{"compound": "Cu(CF3C(O)CC(CF3)O)(vtms) adsorbed on Al-terminated θ-CuAl2(001)", "system": "vtms: vinyltrimethylsilane, SiC5H12", "method": "rev-vdW-DF2", "smallest bond length between Cu of the adsorbate and Al of the surface [angstrom]": 2.37, "smallest bond length between C of the adsorbate and Al of the surface [angstrom]": 2.01, "smallest bond length between O of the adsorbate and Al of the surface [angstrom]": 1.83, "Cu-C bond length of the adsorbed species [angstrom]": 2.11, "longest C-C bond length in the adsorbate [angstrom]": 1.54, "longest carbon-silicon bond length in the adsorbate [angstrom]": 1.90}